Compound, Space group, Case, Theory, Work function [eV]
Hf1 N1 Ti3, C2/m, (31-2) surface plane, r2SCAN, 4.05